DFT results

Task: estimate the DFT (PBEsol) result for AgCdY2 (space group P4/mmm).
Answer: density of states within about 0.2 eV of the Fermi level 1.011 states/eV per atom and mean Fermi velocity 2.758 10⁵ m/s

Task: estimate the hybrid DFT (HSE06) result for AgInLaMg (space group F-43m).
Answer: density of states within about 0.2 eV of the Fermi level 0.345 states/eV per atom and mean Fermi velocity 7.783 10⁵ m/s

Task: estimate the HSE12 result for NbNi2 (space group Fd-3m).
Answer: density of states within about 0.2 eV of the Fermi level 1.300 states/eV per atom

Task: estimate the HISS result for orthorhombic PdTi martensite.
Answer: density of states within about 0.2 eV of the Fermi level 0.756 states/eV per atom and mean Fermi velocity 4.457 10⁵ m/s